PBE0-D3(BJ) gives the gas-phase reaction Fe(C6H6)(C4H6) → Fe(C4H6) + C6H6 (C4H6: butadiene) a minimum Fe-C distance to the leaving ligand in the reactant of 2.055 angstrom, a maximum Fe-C distance to the leaving ligand in the reactant of 2.081 angstrom, a total Mayer-Wiberg bond order to the leaving ligand of 1.82, a Bader charge of the leaving ligand in the reactant of -0.23 e and an unrelaxed electronic dissociation energy of 225 kJ mol⁻¹. r2SCAN on HSE06 geometries gives a hydrogen–germanium defect pair (H_{i}–Ge_{Si}) in 4H-silicon carbide (4H polytype, charge 0, spin 1/2, on the quasi-cubic site of Si, about Cs symmetry, nucleus: C with 3 Si at 1.87 to 1.90 Å, 1 Ge at 1.96 Å and 1 H at 2.11 Å, 2.11 Å from the atom with the most spin, mean of 2 alike) (remark: this charge is never the stable one) a Voronoi atomic spin population ρ of 0.035 electrons.